DFT (r2SCAN) gives a neutral Al antisite on the Cu site (site 2 of 2) in monoclinic Al₆Cu₆Ti in C2/m (26-atom cell) an average outward displacement of the defect's nearest neighbors of 0.048 Å and a largest atomic shift in the host crystal of 0.120 Å. optB86b-vdW predicts that the (101) surface of Y4AgZn in P4/mmm (10.2 Å film) has an E_vac − EF of 3.1 eV. PET-OMat-S (machine-learned potential) predicts that a neutral Mg vacancy defect (site 5 of 7) in orthorhombic GaMg₁₄Sn in Amm2 (32-atom cell, from the pure elements) has a formation energy E_f of 0.8 eV. PET-MAD-S 1.6+D3(BJ) (machine-learned potential) gives a (101)-oriented tetragonal Ga₂Te₅ surface in I4/m (5.1 Å film) a surface formation energy of 0.3 J m⁻². r2SCAN+SOC predicts that the (110) surface of MoRh in P4/mmm (11.5 Å film) has an E_vac − EF of 4.5 eV. DFT (r2SCAN) predicts that trigonal ordered Cs₀.₅Na₂.₅Bi in P3m1 has an E_form of -0.5 eV atom⁻¹. DFT (r2SCAN) predicts that a (100)-oriented tetragonal AlScTiZr surface in P4/nmm (10.4 Å film) has an E_vac − EF of 3.6 eV. RS-DDH predicts that a Hg-for-Tl substitution in orthorhombic AlF₅Tl₂ in Cmcm (1 in 8) has a calculated E_LUMO − E_HOMO of 3.411 eV, a net magnetic moment of the simulation cell (spin only) of 1 μB and a largest on-site spin moment of 0.438 μB.